Computed values

potassium thioantimonite (#198)
functional: r²SCAN+rVV10
bulk elastic modulus: 20 GPa

BH₄P (#38)
functional: r²SCAN+rVV10
bulk elastic modulus: 19 GPa

Ru₄Si₃ (#62)
functional: r²SCAN
bulk elastic modulus: 253 GPa

Nb₄O₇Ta₆ (#123)
functional: r²SCAN
bulk elastic modulus: 254 GPa

Ag₇Br₇Cl₂O₂Y₂ (#139)
functional: r²SCAN
bulk elastic modulus: 45 GPa

Co₄GaLiO₈ (#198)
functional: r²SCAN+U
bulk elastic modulus: 200 GPa

yttria (#167)
functional: r²SCAN
bulk elastic modulus: 148 GPa
experimental value: Y2O3 (Ia-3): bulk modulus = 145 GPa

As₃GaMgSi (#20)
functional: r²SCAN+rVV10
bulk elastic modulus: 69 GPa